compound, symmetry, method, result, experimental value
Pt2Si, I4/mmm, r2SCAN, density 14.99 g/cm³; cohesive energy 6.11 eV/atom; states at Fermi level 0.23 per eV per atom, "density 15.196 g/cm³ (α, ZrH2 type, at 34 at.% Si, X-ray density)"
Ca12Cr11TaO48, C222, r2SCAN+U, density 3.34 g/cm³; energy above competing phases 61 meV/atom; states at Fermi level 0.14 per eV per atom, -
Bi2Zr6O15, P-1, r2SCAN, density 6.67 g/cm³; energy above competing phases 23 meV/atom; cohesive energy 6.72 eV/atom, -
Ta2Si, I4/mcm, r2SCAN, density 13.49 g/cm³; energy above competing phases -4 meV/atom; cohesive energy 7.47 eV/atom; states at Fermi level 0.47 per eV per atom, "density 13.54 g/cm³ (tetragonal, X-ray density)"
Sr7Mg4Cd13As16, P3m1, r2SCAN+rVV10, density 5.62 g/cm³; energy above competing phases 18 meV/atom; cohesive energy 2.96 eV/atom, -
RbHf6N7, P3m1, r2SCAN, density 11.65 g/cm³; energy above competing phases 21 meV/atom; cohesive energy 6.92 eV/atom; states at Fermi level 0.11 per eV per atom, -
Sc4Ir3Hg2, R-3m, r2SCAN, density 10.94 g/cm³; energy above competing phases 138 meV/atom; cohesive energy 5.00 eV/atom; states at Fermi level 0.42 per eV per atom, -
LaInSe2, R-3m, r2SCAN, density 5.35 g/cm³; energy above competing phases 86 meV/atom; cohesive energy 4.40 eV/atom, -
LaRuOsSi2, P4/nmm, r2SCAN, density 9.14 g/cm³; energy above competing phases 152 meV/atom; cohesive energy 6.24 eV/atom; states at Fermi level 0.58 per eV per atom, -
Rb3Y18Sn4Se17, C2/m, r2SCAN, density 5.35 g/cm³; energy above competing phases 9 meV/atom; cohesive energy 4.98 eV/atom; states at Fermi level 0.26 per eV per atom, -
wurtzite magnesium telluride, -, r2SCAN, density 3.73 g/cm³; energy above competing phases -526 meV/atom; cohesive energy 3.05 eV/atom, density 3.86 g/cm³ (hexagonal); MgTe (phase not stated): cohesive energy 2.86 eV per atom (heats of formation)
Ti5Ag4, I4/mmm, r2SCAN, density 7.22 g/cm³; energy above competing phases 21 meV/atom; cohesive energy 3.91 eV/atom; states at Fermi level 0.55 per eV per atom, -
Zr36Ni11N12I, Pmm2, r2SCAN, density 7.15 g/cm³; energy above competing phases 32 meV/atom; cohesive energy 6.27 eV/atom; states at Fermi level 0.53 per eV per atom, -
Fe5Ni3, P4/mmm, r2SCAN, density 8.33 g/cm³; energy above competing phases 74 meV/atom; cohesive energy 4.67 eV/atom; states at Fermi level 0.73 per eV per atom, -
Zr5ZnSn3, Pnma, r2SCAN, density 7.34 g/cm³; energy above competing phases 110 meV/atom; cohesive energy 4.95 eV/atom; states at Fermi level 0.70 per eV per atom, -
Mg2ZnO3, I4/mmm, r2SCAN, density 4.76 g/cm³; energy above competing phases 32 meV/atom; cohesive energy 4.73 eV/atom, -